DFT results

Task: estimate the r2SCAN + Boltzmann transport with a constant mean free path result for B7 W1 Y3 [Cmcm] (r2SCAN structure, axes a < c < b) (remark: not checked against measurements).
Answer: Δρ⊥/ρ0 (orbital, averaged over three axes, Bλ = 100 T·nm) 7.1 %, Δρ⊥/ρ0 (orbital, averaged over three axes, Bλ = 1000 T·nm) 190 %, orbital Δρ/ρ (B ∥ I, three-axis average, Bℓ = 100 T nm) 3.5 % and orbital Δρ/ρ (B ∥ I, three-axis average, Bℓ = 1000 T nm) 40 %

Q: What does PBEsol + Boltzmann transport with a constant mean free path give for In2 Mg5 [Ibam] (r2SCAN structure, axes c < a < b) (remark: not checked against measurements)?
A: The Δρ⊥/ρ0 (orbital, averaged over three axes, Bλ = 100 T·nm) is 5.4 %, the Δρ⊥/ρ0 (orbital, averaged over three axes, Bλ = 1000 T·nm) is 87 %, the orbital Δρ/ρ (B ∥ I, three-axis average, Bℓ = 100 T nm) is 2.9 % and the orbital Δρ/ρ (B ∥ I, three-axis average, Bℓ = 1000 T nm) is 31 %.

Task: estimate the r2SCAN + SOC + Boltzmann transport with a constant mean free path result for Al3 Hf4 [P6/mmm] (r2SCAN structure) (remark: not checked against measurements).
Answer: Δρ⊥/ρ0 (orbital, averaged over three axes, Bλ = 100 T·nm) 2.2 %, Δρ⊥/ρ0 (orbital, averaged over three axes, Bλ = 1000 T·nm) 49 %, orbital Δρ/ρ (B ∥ I, three-axis average, Bℓ = 100 T nm) 0.59 % and orbital Δρ/ρ (B ∥ I, three-axis average, Bℓ = 1000 T nm) 19 %

Task: estimate the PBEsol + Boltzmann transport with a constant mean free path result for LaRh3 [R-3m] (r2SCAN structure) (remark: not checked against measurements).
Answer: Δρ⊥/ρ0 (orbital, averaged over three axes, Bλ = 100 T·nm) 3.1 %, Δρ⊥/ρ0 (orbital, averaged over three axes, Bλ = 1000 T·nm) 66 %, orbital Δρ/ρ (B ∥ I, three-axis average, Bℓ = 100 T nm) 1.4 % and orbital Δρ/ρ (B ∥ I, three-axis average, Bℓ = 1000 T nm) 23 %

Q: What does r2SCAN + SOC + Boltzmann transport with a constant mean free path give for Ge1 Li2 Zn1 [P6_3/mmc] (r2SCAN structure) (remark: not checked against measurements)?
A: The Δρ⊥/ρ0 (orbital, averaged over three axes, Bλ = 100 T·nm) is 2.5 %, the Δρ⊥/ρ0 (orbital, averaged over three axes, Bλ = 1000 T·nm) is 61 %, the orbital Δρ/ρ (B ∥ I, three-axis average, Bℓ = 100 T nm) is 0.16 % and the orbital Δρ/ρ (B ∥ I, three-axis average, Bℓ = 1000 T nm) is 2.0 %.

Q: What does r2SCAN + Boltzmann transport with a constant mean free path give for Lu2Ni12P7 [P-6] (r2SCAN structure) (remark: not checked against measurements)?
A: The Δρ⊥/ρ0 (orbital, averaged over three axes, Bλ = 100 T·nm) is 2.5 %, the Δρ⊥/ρ0 (orbital, averaged over three axes, Bλ = 1000 T·nm) is 80 %, the orbital Δρ/ρ (B ∥ I, three-axis average, Bℓ = 100 T nm) is 1.2 % and the orbital Δρ/ρ (B ∥ I, three-axis average, Bℓ = 1000 T nm) is 24 %.

Q: What does PBEsol + Boltzmann transport with a constant mean free path give for Pd2Al [Pnma] (r2SCAN structure, axes b < a < c) (remark: not checked against measurements)?
A: The Δρ⊥/ρ0 (orbital, averaged over three axes, Bλ = 100 T·nm) is 1.6 %, the Δρ⊥/ρ0 (orbital, averaged over three axes, Bλ = 1000 T·nm) is 40 %, the orbital Δρ/ρ (B ∥ I, three-axis average, Bℓ = 100 T nm) is 1.1 % and the orbital Δρ/ρ (B ∥ I, three-axis average, Bℓ = 1000 T nm) is 24 %.

Q: What does HSE06 + Boltzmann transport with a constant mean free path give for RhBi3 [Pnma] (r2SCAN structure, axes b < a < c) (remark: not checked against measurements; without dispersion, so weakly bound layers or chains may lie too far apart)?
A: The Δρ⊥/ρ0 (orbital, averaged over three axes, Bλ = 100 T·nm) is 2.2 %, the Δρ⊥/ρ0 (orbital, averaged over three axes, Bλ = 1000 T·nm) is 57 %, the orbital Δρ/ρ (B ∥ I, three-axis average, Bℓ = 100 T nm) is 0.93 % and the orbital Δρ/ρ (B ∥ I, three-axis average, Bℓ = 1000 T nm) is 21 %.

Task: estimate the HSE06 + Boltzmann transport with a constant mean free path result for Mg3Pd [P63cm] (r2SCAN structure) (remark: not checked against measurements).
Answer: Δρ⊥/ρ0 (orbital, averaged over three axes, Bλ = 100 T·nm) 11 %, Δρ⊥/ρ0 (orbital, averaged over three axes, Bλ = 1000 T·nm) 170 %, orbital Δρ/ρ (B ∥ I, three-axis average, Bℓ = 100 T nm) 5.5 % and orbital Δρ/ρ (B ∥ I, three-axis average, Bℓ = 1000 T nm) 50 %

Task: estimate the LAK + Boltzmann transport with a constant mean free path result for Br1 Zr1 [R-3m] (r2SCAN structure) (remark: not checked against measurements; without dispersion, so weakly bound layers or chains may lie too far apart; its Fermi surface is small, so slight doping could change this greatly; it has a gap, or nearly one, in some functional, so may be no metal).
Answer: Δρ⊥/ρ0 (orbital, averaged over three axes, Bλ = 100 T·nm) 1.3 %, Δρ⊥/ρ0 (orbital, averaged over three axes, Bλ = 1000 T·nm) 80 %, orbital Δρ/ρ (B ∥ I, three-axis average, Bℓ = 100 T nm) 0.45 % and orbital Δρ/ρ (B ∥ I, three-axis average, Bℓ = 1000 T nm) 3.8 %

Q: What does PBEsol + Boltzmann transport with a constant mean free path give for LiSr2Ge3 [Fddd] (r2SCAN structure, axes a < b < c) (remark: not checked against measurements)?
A: The Δρ⊥/ρ0 (orbital, averaged over three axes, Bλ = 100 T·nm) is 3.2 %, the Δρ⊥/ρ0 (orbital, averaged over three axes, Bλ = 1000 T·nm) is 97 %, the orbital Δρ/ρ (B ∥ I, three-axis average, Bℓ = 100 T nm) is 1.2 % and the orbital Δρ/ρ (B ∥ I, three-axis average, Bℓ = 1000 T nm) is 19 %.

Task: estimate the r2SCAN + Boltzmann transport with a constant mean free path result for MoP4 [C2/c] (r2SCAN structure, axes a < c < b) (remark: not checked against measurements; its Fermi surface is small, so slight doping could change this greatly).
Answer: Δρ⊥/ρ0 (orbital, averaged over three axes, Bλ = 100 T·nm) 3.4 %, Δρ⊥/ρ0 (orbital, averaged over three axes, Bλ = 1000 T·nm) 170 %, orbital Δρ/ρ (B ∥ I, three-axis average, Bℓ = 100 T nm) 0.73 % and orbital Δρ/ρ (B ∥ I, three-axis average, Bℓ = 1000 T nm) 8.6 %

Task: estimate the HSE06 + Boltzmann transport with a constant mean free path result for Cu1 In1 Pt2 [P4/mmm] (r2SCAN structure) (remark: not checked against measurements).
Answer: Δρ⊥/ρ0 (orbital, averaged over three axes, Bλ = 100 T·nm) 2.3 %, Δρ⊥/ρ0 (orbital, averaged over three axes, Bλ = 1000 T·nm) 54 %, orbital Δρ/ρ (B ∥ I, three-axis average, Bℓ = 100 T nm) 0.92 % and orbital Δρ/ρ (B ∥ I, three-axis average, Bℓ = 1000 T nm) 18 %

Q: What does r2SCAN + SOC + Boltzmann transport with a constant mean free path give for Ag1 F3 Rb1 [I4/mcm] (r2SCAN structure) (remark: not checked against measurements)?
A: The Δρ⊥/ρ0 (orbital, averaged over three axes, Bλ = 100 T·nm) is 1.3 %, the Δρ⊥/ρ0 (orbital, averaged over three axes, Bλ = 1000 T·nm) is 40 %, the orbital Δρ/ρ (B ∥ I, three-axis average, Bℓ = 100 T nm) is 0.64 % and the orbital Δρ/ρ (B ∥ I, three-axis average, Bℓ = 1000 T nm) is 13 %.

Task: estimate the r2SCAN + SOC + Boltzmann transport with a constant mean free path result for rock salt YSe [Fm-3m] (r2SCAN structure) (remark: not checked against measurements; the lattice has imaginary phonons at 295 K in one or more functionals).
Answer: Δρ⊥/ρ0 (orbital, averaged over three axes, Bλ = 100 T·nm) 0.65 %, Δρ⊥/ρ0 (orbital, averaged over three axes, Bλ = 1000 T·nm) 12 %, orbital Δρ/ρ (B ∥ I, three-axis average, Bℓ = 100 T nm) 0.28 % and orbital Δρ/ρ (B ∥ I, three-axis average, Bℓ = 1000 T nm) 2.5 %

Q: What does r2SCAN + SOC + Boltzmann transport with a constant mean free path give for Mo1 P1 Rh1 [Pnma] (r2SCAN structure, axes b < a < c) (remark: not checked against measurements)?
A: The Δρ⊥/ρ0 (orbital, averaged over three axes, Bλ = 100 T·nm) is 2.5 %, the Δρ⊥/ρ0 (orbital, averaged over three axes, Bλ = 1000 T·nm) is 72 %, the orbital Δρ/ρ (B ∥ I, three-axis average, Bℓ = 100 T nm) is 0.75 % and the orbital Δρ/ρ (B ∥ I, three-axis average, Bℓ = 1000 T nm) is 18 %.

Q: What does PBEsol + Boltzmann transport with a constant mean free path give for Ca2 N1 [R-3m] (r2SCAN structure) (remark: not checked against measurements; without dispersion, so weakly bound layers or chains may lie too far apart)?
A: The Δρ⊥/ρ0 (orbital, averaged over three axes, Bλ = 100 T·nm) is 0.16 %, the Δρ⊥/ρ0 (orbital, averaged over three axes, Bλ = 1000 T·nm) is 13 %, the orbital Δρ/ρ (B ∥ I, three-axis average, Bℓ = 100 T nm) is 0.10 % and the orbital Δρ/ρ (B ∥ I, three-axis average, Bℓ = 1000 T nm) is 7.9 %.

Q: What does PBEsol + Boltzmann transport with a constant mean free path give for Ge3 Ni5 [C2/c] (r2SCAN structure, axes c < b < a) (remark: not checked against measurements)?
A: The Δρ⊥/ρ0 (orbital, averaged over three axes, Bλ = 100 T·nm) is 4.2 %, the Δρ⊥/ρ0 (orbital, averaged over three axes, Bλ = 1000 T·nm) is 89 %, the orbital Δρ/ρ (B ∥ I, three-axis average, Bℓ = 100 T nm) is 2.2 % and the orbital Δρ/ρ (B ∥ I, three-axis average, Bℓ = 1000 T nm) is 36 %.

Q: What does r2SCAN + SOC + Boltzmann transport with a constant mean free path give for B1 Nb1 Ni1 [Cmcm] (r2SCAN structure, axes c < a < b) (remark: not checked against measurements)?
A: The Δρ⊥/ρ0 (orbital, averaged over three axes, Bλ = 100 T·nm) is 1.6 %, the Δρ⊥/ρ0 (orbital, averaged over three axes, Bλ = 1000 T·nm) is 47 %, the orbital Δρ/ρ (B ∥ I, three-axis average, Bℓ = 100 T nm) is 0.51 % and the orbital Δρ/ρ (B ∥ I, three-axis average, Bℓ = 1000 T nm) is 11 %.

Task: estimate the r2SCAN + SOC + Boltzmann transport with a constant mean free path result for Mg2Ir5AlB2 [P4/mbm] (r2SCAN structure) (remark: not checked against measurements).
Answer: Δρ⊥/ρ0 (orbital, averaged over three axes, Bλ = 100 T·nm) 5.4 %, Δρ⊥/ρ0 (orbital, averaged over three axes, Bλ = 1000 T·nm) 130 %, orbital Δρ/ρ (B ∥ I, three-axis average, Bℓ = 100 T nm) 2.0 % and orbital Δρ/ρ (B ∥ I, three-axis average, Bℓ = 1000 T nm) 42 %

Task: estimate the r2SCAN + SOC + Boltzmann transport with a constant mean free path result for Rh5 Zr3 [Cmcm] (r2SCAN structure, axes b < c < a) (remark: not checked against measurements).
Answer: Δρ⊥/ρ0 (orbital, averaged over three axes, Bλ = 100 T·nm) 2.3 %, Δρ⊥/ρ0 (orbital, averaged over three axes, Bλ = 1000 T·nm) 47 %, orbital Δρ/ρ (B ∥ I, three-axis average, Bℓ = 100 T nm) 0.65 % and orbital Δρ/ρ (B ∥ I, three-axis average, Bℓ = 1000 T nm) 15 %

Task: estimate the r2SCAN + SOC + Boltzmann transport with a constant mean free path result for alpha-BaAl2Ge2 (r2SCAN structure, axes b < a < c) (remark: not checked against measurements; its Fermi surface is small, so slight doping could change this greatly).
Answer: Δρ⊥/ρ0 (orbital, averaged over three axes, Bλ = 100 T·nm) 4.7 %, Δρ⊥/ρ0 (orbital, averaged over three axes, Bλ = 1000 T·nm) 240 %, orbital Δρ/ρ (B ∥ I, three-axis average, Bℓ = 100 T nm) 0.73 % and orbital Δρ/ρ (B ∥ I, three-axis average, Bℓ = 1000 T nm) 8.0 %

Task: estimate the LAK + Boltzmann transport with a constant mean free path result for Al2 N1 Nb3 [P4_132] (r2SCAN structure) (remark: not checked against measurements).
Answer: Δρ⊥/ρ0 (orbital, averaged over three axes, Bλ = 100 T·nm) 6.6 %, Δρ⊥/ρ0 (orbital, averaged over three axes, Bλ = 1000 T·nm) 150 %, orbital Δρ/ρ (B ∥ I, three-axis average, Bℓ = 100 T nm) 3.3 % and orbital Δρ/ρ (B ∥ I, three-axis average, Bℓ = 1000 T nm) 38 %

Q: What does r2SCAN + SOC + Boltzmann transport with a constant mean free path give for Ag1 P1 Pd5 [P4/mmm] (r2SCAN structure) (remark: not checked against measurements)?
A: The Δρ⊥/ρ0 (orbital, averaged over three axes, Bλ = 100 T·nm) is 1.3 %, the Δρ⊥/ρ0 (orbital, averaged over three axes, Bλ = 1000 T·nm) is 54 %, the orbital Δρ/ρ (B ∥ I, three-axis average, Bℓ = 100 T nm) is 0.34 % and the orbital Δρ/ρ (B ∥ I, three-axis average, Bℓ = 1000 T nm) is 8.5 %.

Q: What does r2SCAN + Boltzmann transport with a constant mean free path give for Na [P6_3/mmc] (r2SCAN structure) (remark: not checked against measurements)?
A: The Δρ⊥/ρ0 (orbital, averaged over three axes, Bλ = 100 T·nm) is 0.00 %, the Δρ⊥/ρ0 (orbital, averaged over three axes, Bλ = 1000 T·nm) is 0.002 %, the orbital Δρ/ρ (B ∥ I, three-axis average, Bℓ = 100 T nm) is 0.00 % and the orbital Δρ/ρ (B ∥ I, three-axis average, Bℓ = 1000 T nm) is 0.001 %.

Task: estimate the LAK + Boltzmann transport with a constant mean free path result for Ca1 Cd1 Pt1 [Pnma] (r2SCAN structure, axes b < a < c) (remark: not checked against measurements).
Answer: Δρ⊥/ρ0 (orbital, averaged over three axes, Bλ = 100 T·nm) 2.9 %, Δρ⊥/ρ0 (orbital, averaged over three axes, Bλ = 1000 T·nm) 52 %, orbital Δρ/ρ (B ∥ I, three-axis average, Bℓ = 100 T nm) 1.4 % and orbital Δρ/ρ (B ∥ I, three-axis average, Bℓ = 1000 T nm) 20 %

Task: estimate the HSE06 + Boltzmann transport with a constant mean free path result for Au2 Ca5 [C2/c] (r2SCAN structure, axes b < c < a) (remark: not checked against measurements).
Answer: Δρ⊥/ρ0 (orbital, averaged over three axes, Bλ = 100 T·nm) 5.4 %, Δρ⊥/ρ0 (orbital, averaged over three axes, Bλ = 1000 T·nm) 98 %, orbital Δρ/ρ (B ∥ I, three-axis average, Bℓ = 100 T nm) 3.6 % and orbital Δρ/ρ (B ∥ I, three-axis average, Bℓ = 1000 T nm) 52 %

Q: What does HSE06 + Boltzmann transport with a constant mean free path give for CsCl-type YIn (r2SCAN structure) (remark: not checked against measurements)?
A: The Δρ⊥/ρ0 (orbital, averaged over three axes, Bλ = 100 T·nm) is 0.71 %, the Δρ⊥/ρ0 (orbital, averaged over three axes, Bλ = 1000 T·nm) is 49 %, the orbital Δρ/ρ (B ∥ I, three-axis average, Bℓ = 100 T nm) is 0.14 % and the orbital Δρ/ρ (B ∥ I, three-axis average, Bℓ = 1000 T nm) is 4.8 %.

Task: estimate the r2SCAN + SOC + Boltzmann transport with a constant mean free path result for hcp Pb [P63/mmc] (r2SCAN structure) (remark: not checked against measurements).
Answer: Δρ⊥/ρ0 (orbital, averaged over three axes, Bλ = 100 T·nm) 1.3 %, Δρ⊥/ρ0 (orbital, averaged over three axes, Bλ = 1000 T·nm) 32 %, orbital Δρ/ρ (B ∥ I, three-axis average, Bℓ = 100 T nm) 0.59 % and orbital Δρ/ρ (B ∥ I, three-axis average, Bℓ = 1000 T nm) 11 %

Task: estimate the r2SCAN + Boltzmann transport with a constant mean free path result for N1 Re2 [P6_3/mmc] (r2SCAN structure) (remark: not checked against measurements).
Answer: Δρ⊥/ρ0 (orbital, averaged over three axes, Bλ = 100 T·nm) 0.98 %, Δρ⊥/ρ0 (orbital, averaged over three axes, Bλ = 1000 T·nm) 23 %, orbital Δρ/ρ (B ∥ I, three-axis average, Bℓ = 100 T nm) 0.20 % and orbital Δρ/ρ (B ∥ I, three-axis average, Bℓ = 1000 T nm) 2.6 %

Task: estimate the r2SCAN + SOC + Boltzmann transport with a constant mean free path result for B3 Ru7 [P6_3mc] (r2SCAN structure) (remark: not checked against measurements).
Answer: Δρ⊥/ρ0 (orbital, averaged over three axes, Bλ = 100 T·nm) 4.1 %, Δρ⊥/ρ0 (orbital, averaged over three axes, Bλ = 1000 T·nm) 76 %, orbital Δρ/ρ (B ∥ I, three-axis average, Bℓ = 100 T nm) 1.6 % and orbital Δρ/ρ (B ∥ I, three-axis average, Bℓ = 1000 T nm) 22 %

Task: estimate the r2SCAN + Boltzmann transport with a constant mean free path result for Ga1 Pd1 Y1 [Pnma] (r2SCAN structure, axes b < a < c) (remark: not checked against measurements).
Answer: Δρ⊥/ρ0 (orbital, averaged over three axes, Bλ = 100 T·nm) 2.3 %, Δρ⊥/ρ0 (orbital, averaged over three axes, Bλ = 1000 T·nm) 52 %, orbital Δρ/ρ (B ∥ I, three-axis average, Bℓ = 100 T nm) 1.3 % and orbital Δρ/ρ (B ∥ I, three-axis average, Bℓ = 1000 T nm) 22 %